Calculated properties

We ran PET-OMAD-S (machine-learned potential) on the orthorhombic Ti2TaMo3 (010) surface [Cmmm, no. 65] (slab thickness = 4.6 Å) and found that its surface energy γ is 2.3 J m⁻².
We ran DFT (PBE) on cubic Al3GaSb4 [P-43m, no. 215] and found that its K0 is 49 GPa.
We ran r2SCAN meta-GGA on the neutral H_i defect in rhombohedral AlIr [R-3m, no. 166] (32-atom supercell) and found that its maximum displacement of a host atom from its unrelaxed position is 0.060 Å.
When In substituting for Si (site 1 of 2) in HfSnSi2O8 [I-4m2] (25% In) is calculated with r2SCAN meta-GGA, the net μ_spin per cell is 1 Bohr magnetons and the largest local spin magnetic moment μ_spin is 0.106 Bohr magnetons.